Formula	Symmetry	Method	Remark	Result
HgNa2GeO4	I-4	DFT-r2SCAN	-	static ε_r 9.0
GaNaTe2	I4/mcm	AMSET without the carriers' screening of phonons (r2SCAN's bands fitted to HSE06's, with spin-orbit coupling)	-	POP share of the total electron scattering rate at 600 K (pure crystal) 100 %; AMSET n-type PF_best/PF_worst at 600 K and the optimal doping for the best axis 1.3; maximum n-type power factor along the best axis at 600 K (AMSET) 4.8 μW/(cm K²); electron conductivity σ_n at 600 K (10¹⁹ electrons/cm³, AMSET) 73 S/cm; electron mobility at n = 10¹⁹ cm⁻³ and 600 K (AMSET) 45 cm²/(V s)
Bi3ScO6	R-3	r2SCAN+rVV10	-	formation enthalpy -1.93 eV atom⁻¹
CuPt-ordered Ga0.5Al0.5As	R3m	HSEsol	-	mean atomic volume 22.4 Å^3/atom
MnTl3O6	R-3	DFT-r2SCAN	-	ρ_calc 9.32 g/cm3; formation energy ΔE_cp relative to the most competing phases 67 meV atom⁻¹; crystal binding energy relative to isolated atoms 3.74 eV atom⁻¹; density of states at the Fermi energy 0.18 per eV per atom
InPtCa	Pnma	DFT-r2SCAN	-	ρ_calc 8.67 g/cm3; formation energy ΔE_cp relative to the most competing phases -29 meV atom⁻¹; crystal binding energy relative to isolated atoms 4.33 eV atom⁻¹; density of states at the Fermi energy 0.42 per eV per atom
chalcopyrite silver aluminum telluride	-	a photodiode's simulation (drift-diffusion, with HSE06's gap and AMSET on r2SCAN's bands)	for evenly absorbed light, since the calculation absorbs none	photodetector bandwidth 6.70 GHz; J_sat 961.6 A/cm²
MgAlSn	I4/mmm	DFT-r2SCAN	-	magnetization M 0.00 μB/atom